{"formula": "cubic Au3Cd", "sg": "Pm-3m", "xc": "r2SCAN", "width of the energy window where the principal components of Re ε differ in sign [eV]": 0.00, "chroma √(a*² + b*²)": 13, "lightness in CIE L*a*b* colour space": 84, "red–green coordinate a*": 9, "CIE 1976 colour parameter b*": 9, "minimum principal-axis plasma energy ħω_p,min [eV]": 8.73}